First-principles data

orthorhombic PtNiCo₄Fe₂B₄ [#38]; HSE06; average DOS within approximately ±0.4 eV of the Fermi level: 0.207 states/eV per atom; spin polarization ratio near the Fermi energy: 4.44 %; maximum local spin moment: 3.326 Bohr magnetons
trigonal PtSnS₂Te₂ [#156], (0001) plane strained biaxially by +2%; r2SCAN+D3(BJ) (remark: without LO-TO splitting); ω_max(Γ): 287 cm-1